Calculated properties

| compound | space group | functional | result |
|---|---|---|---|
| FO9Pb2Sb3 | R-3, rhombohedral | HSE06+D3 | total magnetic moment per atom 0.00 μ_B/atom |
| Zr8Ru2N5 | P4/mmm | DFT (r2SCAN) | density 7.80 g/cc; cohesive energy per atom 6.96 eV atom⁻¹; Fermi-level density of states 0.226 per eV per atom |